Calculated properties

Q: What does r2SCAN+rVV10 give for Sn2S3Se [C2/m] (remark: doubtful: it includes the strain energy of another functional's geometry)?
A: The energy relative to the P-1 order is -0.694 meV/atom.